First-principles data

r²SCAN+rVV10 with HSE06 band edges run on Fm-3m Ag(111) on R-3m Th3N4(0001) (remark: this method failed a lab check: a barrier's change between two metals on one substrate) finished: Schottky barrier Φ_n = 0.742 eV, Schottky barrier Φ_p = 1.49 eV